Simulation summary

SnInCu₆ in P-6m2 / PBEsol / formation energy: -0.01 eV/atom
Mg3LaY2Ag3 in Amm2 / BEEF-vdW / density of states within about 0.4 eV of the Fermi level: 0.906 states/eV per atom / energy of mixing from MgLaAg and MgYAg in the P-62m structure: 6.001 meV/atom
CuNiMo (11-20) in P-6m2, 6.1 Å thick / PBEsol / work function: 5.11 eV
Tl₂BeSiTe₄ (100) in I-42m, 8.3 Å thick / r2SCAN / ionization potential: 5.61 eV
Al₃PdRh₂Zr₃ (10-10) in P-62m, 18.5 Å thick / r2SCAN+SOC / work function: 3.86 eV
BaMgTe2O7 in Ama2, Na substituting for Ba, 1 in 4 / HSE06 (remark: doubtful: it includes the strain energy of another functional's geometry) / substitution energy: 6.34 eV
NbRhO₄ (010) in P2/c, 5.7 Å thick / PBEsol / ionization potential: 6.53 eV
ZnMgCd₄S₆ in P1 / evGW0@r2SCAN / computed band gap: 2.88 eV